Simulation summary

crystal; case; method; surface energy per unit area [J m⁻²]
(0 0 1)-oriented C11b WSi2 surface; t_film = 11.8 Å; CHGNet 0.3.0 (machine-learned potential); 0.61